Simulation summary

At the HSE06 level, amorphous InGaZnO4 (quenching rate = 3 K/ps) with one O atom replaced by Cl (O site, defect-free cell: d(O–Ga) = 1.88 Å, d(O–Zn) = 2.02, 2.10 Å, d(O–In) = 2.29 Å) (remark: a learned potential made the glass; not checked against measurements; one site in one model; includes a lasting rearrangement of the glass) shows a Fermi level, counted upwards from the conduction band minimum, at which the ion takes two electrons and parts into a neutral O vacancy and a distant ion (charge +1) of 0.63 eV.

At the HSE06 level, substitutional F on the O site in amorphous In-Zn-O (In:Zn = 2:1) (at the oxygen site whose three bonds to indium measured 2.09, 2.09 and 2.12 Å before defect formation) (remark: a learned potential made the glass; not checked against measurements; one site in one model) shows a Fermi level, counted upwards from the conduction band minimum, at which the ion takes two electrons and parts into a neutral O vacancy and a distant ion (charge +1) of 0.97 eV.

According to HSE06, substitutional F on the O site in amorphous In-Ga-O (In:Ga = 2:1) (O site, originally CN = 4 with r(O–In) = 2.12, 2.15, 2.24, 2.26 Å) (remark: a learned potential made the glass; not checked against measurements; one site in one model; it settled at another place or with other bonds; includes a lasting rearrangement of the glass) has a Fermi level, counted upwards from the conduction band minimum, at which the ion takes two electrons and parts into a neutral O vacancy and a distant ion (charge +1) of 1.17 eV.

At the HSE06 level, substitutional Cl on the O site in amorphous In-Ga-O (In:Ga = 1:1) (O site originally coordinated by Ga (1.83 Å) and two In (2.11 and 2.16 Å)) (remark: a learned potential made the glass; not checked against measurements; one site in one model) shows a Fermi level, counted upwards from the conduction band minimum, at which the ion takes two electrons and parts into a neutral O vacancy and a distant ion (charge +1) of 0.81 eV.

At the HSE06 (relaxed in HSE06) level, substitutional F on the O site in amorphous Ga-Zn-O (Ga:Zn = 5:1) (at the oxygen site whose three bonds to gallium measured 1.83, 1.84 and 1.92 Å before defect formation) (remark: a learned potential made the glass; not checked against measurements; one site in one model; includes a lasting rearrangement of the glass) shows a Fermi level, counted upwards from the conduction band minimum, at which the ion takes two electrons and parts into a neutral O vacancy and a distant ion (charge +1) of -0.70 eV.

At the DD-PBE0 level, fluorine substituting for oxygen in amorphous indium gallium zinc oxide (In:Ga:Zn = 1:3:6) (on O site, pre-defect bond distances to Ga/Zn/In = 1.83/2.04/2.13 Å) (remark: a learned potential made the glass; not checked against measurements; one site in one model) shows a Fermi level, counted upwards from the conduction band minimum, at which the ion takes two electrons and parts into a neutral O vacancy and a distant ion (charge +1) of -0.35 eV.

According to HSE06 (relaxed in HSE06), chlorine substituting for oxygen in amorphous indium gallium zinc oxide (In:Ga:Zn = 3:1:1) (averaged across sites) (remark: a learned potential made the glass; not checked against measurements; some of the neutral vacancies are shallow in r2SCAN, and may ionise in a larger cell) has a Fermi level, counted upwards from the conduction band minimum, at which the ion takes two electrons and parts into a neutral O vacancy and a distant ion (charge +1) of 0.76 eV.

At the r2SCAN level, one F atom replacing one O atom in a-Ga2O3 (at the oxygen site whose three bonds to gallium measured 1.83, 1.90 and 1.93 Å before defect formation) (remark: a learned potential made the glass; not checked against measurements; one site in one model) shows a Fermi level, counted upwards from the conduction band minimum, at which the ion takes two electrons and parts into a neutral O vacancy and a distant ion (charge +1) of 0.07 eV.